Calculated properties

| crystal | symmetry | method | distance from oxygen to the closest atom in its first coordination shell [Å] | distance from oxygen to the furthest atom in its first coordination sphere [Å] |
|---|---|---|---|---|
| monoclinic MoO6Sr3 | C2/m | HSE06 | 1.914 | 1.915 |
| alpha-Ga4GeO8 | C2/m | r²SCAN | 1.826 | 2.081 |